CoCl2(10-14) + 1 CoCl2 unit, added Co atom (originally bonded to 4 Cl) carrying 1 C2H5 (the surface has 1 Cl fewer), 1.49 nm² surface cell by r2SCAN+rVV10 (remark: another spin state is close in energy) => Bader atomic charge of Co 0.88 e, total Bader charge of the ligands -0.02 e, outward relaxation of the Co atom 0.11 angstrom, minimum bond length of the Co atom to the surface 2.17 angstrom, number of surface bonds retained by the Co atom 3
pristine CoO(100) surface, top Co atom (originally bonded to 5 O) carrying 1 acnac (the surface has 1 H on its O atoms; acnac = 4-iminopent-2-en-2-olate), 1.42 nm² surface cell by r2SCAN+rVV10 (remark: another spin state is close in energy) => Bader atomic charge of Co 1.33 e, total Bader charge of the ligands -0.69 e, outward relaxation of the Co atom 0.12 angstrom, minimum bond length of the Co atom to the surface 2.07 angstrom, number of surface bonds retained by the Co atom 3